{"formula": "α-cristobalite SiO2(101), θ(F) = 4.9 nm⁻²", "case": "ligand transfer F* + Ga(CH3)3 → CH3* + GaF(CH3)2, which hands CH3 to a top Si atom (originally bonded to 3 O and 1 F), 1.63 nm² cell", "xc": "r2SCAN+rVV10", "length of the new C-Si bond in the product [Å]": 1.83}
{"formula": "amorphous InGaZnO4 with a low mass density of 5.53 g cm⁻³", "case": "Zn atom (bonded to 5 O at 1.92 to 2.33 Å), defect-free, quenched sample 2", "xc": "DFT-r2SCAN", "remark": "such values missed their lab check; a learned potential made the glass", "quadrupole coupling C_Q of ⁶⁷Zn [MHz]": 17.5, "field-gradient asymmetry η": 0.67}
{"formula": "Σ9 (111)/(-1-15)[1-10] asymmetric tilt grain boundary in diamond-cubic Si", "xc": "DFT-HSE06", "remark": "not checked against measurements", "work of separation [J/m²]": 2.59}
{"formula": "hydroxylated monoclinic HfO2(-111), with 2.3 terminal OH and 2.3 bridging OH per nm²", "case": "band of the skeletal bend at Hf bonded to F and six O (mixed with the Hf-O stretch of OH bonded to two Hf; skeletal bend at OH bonded to two Hf; the 4th highest in wavenumber of 4 such; one mode per cell) at the reacting site after the step O-H* + WF6 → O-WF5* + HF, 1.3 nm² cell", "xc": "DFT-PBEsol", "remark": "not checked against measurements; the product may have lower forms; less sure, as it couples to atoms that were held; rough, from few k-points", "infrared intensity (per cell, summed over both in-plane directions) [km/mol]": 86}